Calculated properties

formula; space group; case; theory; remark; result
bare Ru(0001); -; "W atom (in Cl3W; bonded to 3 Cl, and to 3 Ru of the surface) of reacted WCl5 (split into Cl3W (on Ru) and 2 × Cl (on Ru)), coverage 0.99 per nm²"; r2SCAN ΔSCF on r2SCAN+rVV10 geometries; "its lab check passed, but had no case like this; its calibration, in a metal, may not carry over; other products may be lower; less sure for a transition metal in a compound"; W 4f7/2 binding energy (referenced to the Fermi level, calibrated to one measured line) 32.06 eV
mono-H-terminated Si(111), one H per top-layer Si; -; "etch step (*Si)SiF3 + HF(g) → *SiH + SiF4(g) (HF breaking the last Si-Si back bond; once the site has reacted with 2 HF), A = 1.15 nm² per surface cell"; ωB97M-V//r2SCAN+rVV10; not checked against measurements; "adsorption energy before reaction (negative if bound) -0.23 eV; ΔE_rxn (separated reactants → separated products) -1.70 eV; reaction energy from the separated reactants to the adsorbed products, before desorption -2.00 eV; desorption energy of the volatile product 0.31 eV"
ZnGaInO₄; P2/m, monoclinic; Cr_Ga, Ga and Zn ordered in rows, charge 0, spin 3/2, about Cs symmetry, nucleus: Cr with 5 O at 1.90 to 2.04 Å, part of the defect and with the most spin; r2SCAN on HSE06 geometries; "transition-metal guests' couplings missed their lab check; the orbital term is left out, and may be large; in a test radical the isotropic part was over 25% off the all-electron value"; "isotropic ⁵³Cr hyperfine coupling constant 26.1 MHz; anisotropic hyperfine constant b of ⁵³Cr (A∥ = a + 2b) 1.66 MHz"
sapphire (Al₂O₃); -; V_Al, charge +3, spin 2, about C1 symmetry, nucleus: O with 4 Al at 1.87 to 1.99 Å, 2.31 Å from the atom with the most spin; HSE06; "a lower, rearranged state exists; the state is in doubt; the ground state is unsure"; "¹⁷O Fermi contact term -6.95 MHz; anisotropic part b of the ¹⁷O hyperfine interaction (A∥ = a_iso + 2b) -5.93 MHz; ¹⁷O nuclear quadrupole coupling e²Qq/h 3.08 MHz; η_EFG 0.73; spin density integrated over the atom's Voronoi cell 0.135 electrons; s-orbital spin population in the atom's PAW sphere 0.004 electrons"
BH₃ adsorption complex on OH-covered amorphous SiO₂, with 4.1 OH groups/nm²; -; molecular adsorption, coverage 0.69 nm⁻²; r2SCAN+rVV10; "one small patch, and a learned potential made the glass; the surface is metastable, as it has a lower form; at best metastable, as a reacted form is lower in r2SCAN+rVV10"; "slab deformation energy 0.20 eV; adsorbate preparation energy 0.54 eV; interaction energy of the strained adsorbate and surface in the distortion/interaction analysis -1.77 eV; non-local van der Waals contribution to the adsorption energy -0.10 eV; ΔZPE of adsorption 0.15 eV; ω_max of the adsorbate (harmonic) 2579 cm^-1"
pristine Mo(110); -; "reaction MoO2Cl2 → MoO2Cl* + Cl* at a full inhibitor layer of butanal (bound by butanal → C4H7O* + ½ H2; 5.9 per nm²), slab cell with a surface area of 1.54 nm²"; rev-vdW-DF2//r2SCAN+rVV10; "not checked against measurements; the inhibitors move aside, over an unknown barrier"; reaction energy with the products still adsorbed, referenced to the separated reactants 0.75 eV
monoclinic HfO₂; -; nearest-neighbor F_O–Hᵢ pair, q = -2, 4-fold coordinated O site, host O–Hf bond lengths 2.14–2.25 Å; r2SCAN; such values missed their lab check; "O 1s BE(defective) − BE(pristine), initial state only, single atom, higher-valued of 2 kinds of site at 3.3 Å from the defect centre -0.32 eV; initial-state shift in O 1s core-electron binding energy (ΔCEBE) from its perfect-crystal value, for a single atom 3.4 Å from the defect center -0.64 eV; initial-state shift in O 1s core-electron binding energy (ΔCEBE) from its perfect-crystal value, for a single atom 3.6 Å from the defect center -0.48 eV"
elementary step Si₃H₈* → SiH₃SiHSiH₃* + H* on the Si termination of C54-TiSi₂(111) at 8.8 nm⁻² Si precoverage; -; lateral cell area: 1.36 nm²; harmonic transition-state theory on RPBE//rev-vdW-DF2; -; "log10 of the reverse reaction rate per site in s⁻¹ at unit coverages and 300 °C -0.3; log₁₀ of the surface reaction probability per collision from the gas phase at 300 °C -15.1"
CH₂CO* → CHCO* + H* on Rh(111); -; -; harmonic transition-state theory on r2SCAN+rVV10//rev-vdW-DF2; "the same calculation in rev-vdW-DF2 missed its lab check on barriers; the slab's lower magnetic state isn't used"; "decadic logarithm of the forward rate coefficient in s⁻¹ at 200 °C 8.9; decadic logarithm of the forward rate coefficient in s⁻¹ at 300 °C 9.7; decadic logarithm of the forward rate coefficient in s⁻¹ at 400 °C 10.3; log10 of the reverse reaction rate per site in s⁻¹ at unit coverages and 300 °C 6.8; log₁₀ of the surface reaction probability per collision from the gas phase at 300 °C 0.0"
reaction HfCl4* + Si* → HfCl3* + SiCl* on Si-terminated HfSi(210) (axes b < c < a); -; -; harmonic transition-state theory on optB88-vdW//rev-vdW-DF2; "the same calculation in rev-vdW-DF2 missed its lab check on barriers; the barrier may be too low, as DFT didn't follow the whole path"; "log₁₀(k_1/s⁻¹), forward step, per site with θ = 1 for each adsorbed reactant, T = 200 °C -3.3; log₁₀(k_1/s⁻¹), forward step, per site with θ = 1 for each adsorbed reactant, T = 300 °C -0.6; log₁₀(k_1/s⁻¹), forward step, per site with θ = 1 for each adsorbed reactant, T = 400 °C 1.4; log10 of the reverse reaction rate per site in s⁻¹ at unit coverages and 300 °C 3.2"